First-principles data

We ran DFT-PBEsol on Nb substituting for Ti in Hf3TiAl2C2 [P3m1] (1 in 4) and found that its ΔE_sub is 0.09 eV.